{"compound": "gadolinium-doped wurtzite AlN (33.3% of cation sites)", "system": "(0001) growth plane, 0% biaxial strain, disorder represented by a single quasi-random Al32Gd16N48 supercell", "method": "r²SCAN+rVV10", "effective coordination number of aluminum": 3.9, "average length of bonds to Al [Å]": 1.924, "effective coordination number of gadolinium": 4.0, "average length of bonds to Gd [Å]": 2.259, "effective coordination number of nitrogen": 3.3, "average length of bonds to N [Å]": 1.966}
{"compound": "h-BN-like bulk Al0.67Sc0.33N (layers kept flat) with 4.17% cation-site Be and 4.17% anion-site O substitution", "system": "relaxed lattice parameters and positions (zero stress), one Al30Sc16Be2N46O2 SQS, no configurational averaging", "method": "r²SCAN+rVV10", "effective coordination number of aluminum": 4.5, "average length of bonds to Al [Å]": 1.967, "effective coordination number of scandium": 4.8, "average length of bonds to Sc [Å]": 2.105, "effective coordination number of beryllium": 2.7, "average length of bonds to Be [Å]": 1.777}
{"compound": "layered hexagonal (held flat) AlN with Y on 41.7% of the cation sites", "system": "stress-free, one quasi-random Al28Y20N48 cell", "method": "r²SCAN+rVV10", "effective coordination number of aluminum": 3.9, "average length of bonds to Al [Å]": 1.967, "effective coordination number of yttrium": 4.6, "average length of bonds to Y [Å]": 2.263, "effective coordination number of nitrogen": 3.6, "average length of bonds to N [Å]": 2.041}
{"compound": "zb-AlN:Er with Er on 4.17% of cation sites", "system": "relaxed lattice parameters and positions (zero stress), one Al46Er2N48 SQS, no configurational averaging", "method": "r²SCAN+rVV10", "effective coordination number of aluminum": 4.0, "average length of bonds to Al [Å]": 1.895, "effective coordination number of erbium": 4.0, "average length of bonds to Er [Å]": 2.157, "effective coordination number of nitrogen": 3.9, "average length of bonds to N [Å]": 1.899}
{"compound": "calcium and zirconium co-doped AlN, rocksalt phase, at 25% and 25% of the cation sites, respectively", "system": "relaxed lattice parameters and positions (zero stress), one Al24Ca12Zr12N48 SQS, no configurational averaging", "method": "r²SCAN+rVV10", "effective coordination number of aluminum": 4.6, "average length of bonds to Al [Å]": 2.016, "effective coordination number of zirconium": 5.7, "average length of bonds to Zr [Å]": 2.206, "effective coordination number of calcium": 5.6, "average length of bonds to Ca [Å]": 2.388}
{"compound": "In and La co-doped wurtzite AlN (8.33% and 8.33% of cation sites, respectively)", "system": "relaxed lattice parameters and positions (zero stress), one Al40In4La4N48 SQS, no configurational averaging", "method": "r²SCAN+rVV10", "effective coordination number of aluminum": 4.0, "average length of bonds to Al [Å]": 1.907, "effective coordination number of indium": 4.0, "average length of bonds to In [Å]": 2.133, "effective coordination number of lanthanum": 4.0, "average length of bonds to La [Å]": 2.310}
{"compound": "rock salt Al0.67Sc0.33N with O on 12.5% of the anion sites and compensating vacancies on 4.17% of the cation sites", "system": "stress-free, one quasi-random Al30Sc16N42O6 cell", "method": "r²SCAN+rVV10", "effective coordination number of aluminum": 5.7, "average length of bonds to Al [Å]": 2.050, "effective coordination number of scandium": 5.9, "average length of bonds to Sc [Å]": 2.151, "effective coordination number of nitrogen": 5.7, "average length of bonds to N [Å]": 2.087}
{"compound": "wurtzite-structure AlN with an overall cation-site La fraction of 8.33% and the dopants filling adjacent cation layers along c in turn", "system": "Al44La4N48 supercell, zero stress", "method": "r²SCAN+rVV10", "effective coordination number of aluminum": 4.0, "average length of bonds to Al [Å]": 1.905, "effective coordination number of lanthanum": 3.9, "average length of bonds to La [Å]": 2.265, "effective coordination number of nitrogen": 3.7, "average length of bonds to N [Å]": 1.910}
{"compound": "In and Y co-doped wurtzite AlN (8.33% and 8.33% of cation sites, respectively)", "system": "relaxed lattice parameters and positions (zero stress), one Al40In4Y4N48 SQS, no configurational averaging", "method": "r²SCAN+rVV10", "effective coordination number of aluminum": 4.0, "average length of bonds to Al [Å]": 1.904, "effective coordination number of indium": 4.0, "average length of bonds to In [Å]": 2.127, "effective coordination number of yttrium": 4.0, "average length of bonds to Y [Å]": 2.193}
{"compound": "indium-doped wurtzite Al0.67Sc0.33N (12.5% of cation sites)", "system": "relaxed lattice parameters and positions (zero stress), one Al26Sc16In6N48 SQS, no configurational averaging", "method": "r²SCAN+rVV10", "effective coordination number of aluminum": 4.0, "average length of bonds to Al [Å]": 1.911, "effective coordination number of scandium": 4.0, "average length of bonds to Sc [Å]": 2.083, "effective coordination number of indium": 4.0, "average length of bonds to In [Å]": 2.139}
{"compound": "Mg and Hf co-doped wurtzite AlN (8.33% and 8.33% of cation sites, respectively)", "system": "(0001) growth plane, -1% biaxial strain, disorder represented by a single quasi-random Al40Mg4Hf4N48 supercell", "method": "r²SCAN+rVV10", "effective coordination number of aluminum": 4.0, "average length of bonds to Al [Å]": 1.887, "effective coordination number of magnesium": 4.0, "average length of bonds to Mg [Å]": 2.041, "effective coordination number of hafnium": 4.0, "average length of bonds to Hf [Å]": 2.029}
{"compound": "antipolar orthorhombic (Pbca) Hf0.5Zr0.5O2 with Al on 12.5% of the cation sites, Ce on 6.25% of the cation sites and compensating vacancies on 3.12% of the O sites", "system": "stress-free, one quasi-random Hf13Zr13Al4Ce2O62 cell", "method": "r²SCAN+rVV10", "effective coordination number of aluminum": 5.1, "average length of bonds to Al [Å]": 1.916, "effective coordination number of hafnium": 6.7, "average length of bonds to Hf [Å]": 2.130, "effective coordination number of zirconium": 6.6, "average length of bonds to Zr [Å]": 2.138}
{"compound": "lanthanum-doped Al0.75Sc0.25N, hexagonal BN-like polymorph with planarity enforced, 16.7% cation-site doping", "system": "ε_xx = ε_yy = -1% referred to the wurtzite phase's (0001) plane, one SQS realization, Al28Sc12La8N48", "method": "r²SCAN+rVV10", "effective coordination number of aluminum": 3.5, "average length of bonds to Al [Å]": 1.860, "effective coordination number of lanthanum": 3.6, "average length of bonds to La [Å]": 2.300, "effective coordination number of scandium": 4.0, "average length of bonds to Sc [Å]": 2.064}
{"compound": "wurtzite AlN:B with 8.33% cation substitution and B columns running along the c axis", "system": "Al44B4N48 supercell, zero stress", "method": "r²SCAN+rVV10", "effective coordination number of aluminum": 4.0, "average length of bonds to Al [Å]": 1.884, "effective coordination number of boron": 4.0, "average length of bonds to B [Å]": 1.649, "effective coordination number of nitrogen": 3.8, "average length of bonds to N [Å]": 1.849}
{"compound": "rock salt Al0.75Sc0.25N with Mg on 6.25% of the cation sites and compensating vacancies on 2.08% of the N sites", "system": "stress-free, one quasi-random Al33Sc12Mg3N47 cell", "method": "r²SCAN+rVV10", "effective coordination number of aluminum": 5.7, "average length of bonds to Al [Å]": 2.051, "effective coordination number of scandium": 5.8, "average length of bonds to Sc [Å]": 2.157, "effective coordination number of magnesium": 5.5, "average length of bonds to Mg [Å]": 2.135}
{"compound": "tetragonal (P42/nmc) HfO2 with Al on 6.25% of the cation sites and compensating vacancies on 1.56% of the O sites", "system": "clamped to the polar phase's (111) plane at -1% biaxial strain, in its own lowest orientation, one quasi-random Hf30Al2O63 cell", "method": "r²SCAN+rVV10", "remark": "the tetragonal cell is distorted, and is tetragonal only on average", "effective coordination number of aluminum": 4.0, "average length of bonds to Al [Å]": 1.792, "effective coordination number of hafnium": 6.5, "average length of bonds to Hf [Å]": 2.123, "effective coordination number of oxygen": 3.2, "average length of bonds to O [Å]": 2.097}
{"compound": "antipolar orthorhombic Pbca Hf0.5Zr0.5O2 with cation fractions of 6.25% aluminum and 6.25% tantalum", "system": "relaxed lattice parameters and positions (zero stress), one Hf14Zr14Al2Ta2O64 SQS, no configurational averaging", "method": "r²SCAN+rVV10", "effective coordination number of aluminum": 5.4, "average length of bonds to Al [Å]": 1.977, "effective coordination number of hafnium": 6.8, "average length of bonds to Hf [Å]": 2.132, "effective coordination number of zirconium": 6.8, "average length of bonds to Zr [Å]": 2.143}
{"compound": "yttrium-doped Al0.75Sc0.25N, hexagonal BN-like polymorph with planarity enforced, 16.7% cation-site doping", "system": "ε_xx = ε_yy = -2% referred to the wurtzite phase's (0001) plane, one SQS realization, Al28Sc12Y8N48", "method": "r²SCAN+rVV10", "effective coordination number of aluminum": 3.3, "average length of bonds to Al [Å]": 1.840, "effective coordination number of yttrium": 4.3, "average length of bonds to Y [Å]": 2.186, "effective coordination number of scandium": 4.1, "average length of bonds to Sc [Å]": 2.047}
{"compound": "boron-doped wurtzite Al0.75Sc0.25N (2.08% of cation sites)", "system": "relaxed lattice parameters and positions (zero stress), one Al35Sc12BN48 SQS, no configurational averaging", "method": "r²SCAN+rVV10", "effective coordination number of aluminum": 4.0, "average length of bonds to Al [Å]": 1.900, "effective coordination number of scandium": 4.0, "average length of bonds to Sc [Å]": 2.072, "effective coordination number of boron": 3.9, "average length of bonds to B [Å]": 1.663}
{"compound": "rock salt Al0.75Sc0.25N with Zn on 12.5% of the cation sites and compensating vacancies on 4.17% of the N sites", "system": "stress-free, one quasi-random Al30Sc12Zn6N46 cell", "method": "r²SCAN+rVV10", "effective coordination number of aluminum": 5.6, "average length of bonds to Al [Å]": 2.046, "effective coordination number of scandium": 5.8, "average length of bonds to Sc [Å]": 2.165, "effective coordination number of zinc": 5.0, "average length of bonds to Zn [Å]": 2.119}
{"compound": "indium-doped AlN, hexagonal BN-like polymorph with planarity enforced, 8.33% cation-site doping", "system": "ε_xx = ε_yy = -2% referred to the wurtzite phase's (0001) plane, one SQS realization, Al44In4N48", "method": "r²SCAN+rVV10", "effective coordination number of aluminum": 3.2, "average length of bonds to Al [Å]": 1.770, "effective coordination number of indium": 3.4, "average length of bonds to In [Å]": 1.992, "effective coordination number of nitrogen": 3.1, "average length of bonds to N [Å]": 1.776}
{"compound": "wurtzite AlN with Sc on 16.7% of the cation sites", "system": "(0001) film at +3% biaxial strain, one quasi-random Al40Sc8N48 cell", "method": "r²SCAN+rVV10", "effective coordination number of aluminum": 4.0, "average length of bonds to Al [Å]": 1.922, "effective coordination number of scandium": 4.1, "average length of bonds to Sc [Å]": 2.099, "effective coordination number of nitrogen": 3.9, "average length of bonds to N [Å]": 1.940}
{"compound": "indium-doped Al0.83Sc0.17N, hexagonal BN-like polymorph with planarity enforced, 2.08% cation-site doping", "system": "relaxed lattice parameters and positions (zero stress), one Al39Sc8InN48 SQS, no configurational averaging", "method": "r²SCAN+rVV10", "effective coordination number of aluminum": 4.6, "average length of bonds to Al [Å]": 1.964, "effective coordination number of indium": 4.7, "average length of bonds to In [Å]": 2.115, "effective coordination number of scandium": 4.9, "average length of bonds to Sc [Å]": 2.092}
{"compound": "rock salt Al0.83Sc0.17N with Gd on 4.17% of the cation sites", "system": "stress-free, one quasi-random Al38Sc8Gd2N48 cell", "method": "r²SCAN+rVV10", "effective coordination number of aluminum": 5.8, "average length of bonds to Al [Å]": 2.060, "effective coordination number of scandium": 5.8, "average length of bonds to Sc [Å]": 2.148, "effective coordination number of gadolinium": 5.9, "average length of bonds to Gd [Å]": 2.235}